First-principles data

Compound	Symmetry	System	Functional	Remark	Electron effective mass [m₀]
C10H6S2	P-1	-	r2SCAN+D3(BJ)+SOC	-	1.67
BeHg3S4	P-43m	-	DFT-PBEsol	-	0.09
CaTiGe2O7	C2	-	DFT-PBEsol	-	2.36
Li2HgSiSSe3	Cm	-	optB88-vdW+U	-	0.19
Ba3In2O6	I4/mmm	-	DFT-PBEsol	-	0.31
Cu3AgAl4O8	R-3m	-	mTASK	-	0.68
MgCu2SiSSe3	Cm	-1.6% biaxial strain in the (001) plane	MS2	-	0.18
Nb2Rh2InSb	I-42d	-	MS0	doubtful	0.27
Cd2InSbO6	R3	+2.25% uniaxial strain along [0001]	hybrid DFT (HSE06)	-	0.21
CdBe2HgSe4	I-42m	-	hybrid DFT (HSE06)	-	0.16
BaNa2GeSSe3	Cm	+2% biaxial strain in the (001) plane, other dimensions held	DFT (r2SCAN)	-	0.51
C4H4GaI3N2	P-1	+1.6% biaxial strain in the (001) plane, other dimensions held	HSE06+D3(BJ)	-	5.15
LiIn2Te3I	Cm	-	rSCAN	-	0.25
MgGeIn2O5	P3m1	-	TASK	-	0.32
Mg2NiO4	Cmmm	on the lattice of Mg2PdO4	hybrid DFT (HSE06)	doubtful	0.78
Sn3PtS7Te	R3m	+3% uniaxial strain along [0001], other dimensions held	hybrid DFT (HSE06)	doubtful: two programs disagree under PBEsol	0.50
Cs2KRhF6	Fm-3m	-	hybrid DFT (HSE06)	-	1.97
Tl2HfBr5I	I4mm	-	rev-vdW-DF2	-	1.14
In4AlPAs4	Imm2	-	DFT (r2SCAN)	-	0.05
K2NaLaF6	I4/m	+1.5% biaxial strain in the (001) plane, other dimensions held	DFT (r2SCAN)	-	0.57
KGaSe2	I-42d	-	DFT-PBEsol	-	0.26
BeZnSi2As4	C2	-	DFT-PBEsol	-	0.35
ordered In0.2Sc0.8N	I4/m	+1.5% biaxial strain in the (001) plane	DFT-PBEsol	doubtful	0.60
C10H10O4S2	P-1	-	SCAN	-	1.75